First-principles data

surface-hydroxylated m-ZrO2(-111) (4.5 OH_br/nm²), surface Zr atom (bonded to 7 O, and to O of the adsorbate; 1.2 Å below the adsorbate-free surface's top heavy atom) beside intact adsorbed dicobalt hexacarbonyl tert-butylacetylene, adsorbate coverage of 0.75 per nm² | HSE06 ΔSCF on r2SCAN+rVV10 geometries (remark: its lab check passed, but had no case like this; at best metastable, as a reacted form is lower; less sure, as electrons probably drifted into a level that the hole pulls down; less sure for a transition metal in a compound) | Zr 3d5/2 BE shift from the substrate signal 0.54 eV